V2CdBr6, neutral V-on-Br antisite (next to 3 V) in a sheet, 27-atom cell by HLE17 (remark: not the ground state) → M_tot per cell 22 Bohr magnetons, maximum atom-resolved spin moment 3.167 Bohr magnetons
Cu2HgO4 [I41/amd], neutral Hg-on-Cu antisite, 28-atom cell by r2SCAN+D4 → M_tot per cell 1 Bohr magnetons, maximum atom-resolved spin moment 0.226 Bohr magnetons